DFT results

crystal & symmetry & method & ab-plane electron-phonon resistivity at 300 K [μΩ cm] & phonon-limited resistivity along the c axis at 300 K [μΩ cm] & dimensionless electron–phonon coupling λ$_{el}$-ph & electronic mean free path ℓ at 300 K [nm] \\
\hline
BaGa$_{4}$Ge$_{3}$ (barium gallium germanide) & #123 & DFT (r2SCAN) & 12.65 & 98.11 & 0.528 & 8.636 \\